- Hf$_2$TiSiO$_8$ in P2/m, no. 10, at 9 GPa: SCAN0 calculated band gap 4.93 eV
- Mg2CuGaSe4 in I-4: LDA+U calculated band gap 1.22 eV
- Zr4MnCu in P4/mmm: HSE06 calculated band gap 0.00 eV
- Ti3Pd2PtIn3 in P-62m, +2.4% uniaxial strain along [0001]: HISS calculated band gap 0.00 eV
- Mg$_2$TaO$_3$ in C2/m, no. 12: HSE06 (remark: doubtful: a missing or small moment may come from starting with too little spin, or none) calculated band gap 0.00 eV
- Au$_4$In$_3$Sb$_3$ in P3m1, no. 156: r2SCAN calculated band gap 0.00 eV
- triclinic CaGe$_2$O$_5$, at 12 GPa: TASK calculated band gap 5.06 eV
- ordered ZrV$_3$Si$_{0.5}$Ge$_{1.5}$ in C2, no. 5: MGGAC calculated band gap 0.00 eV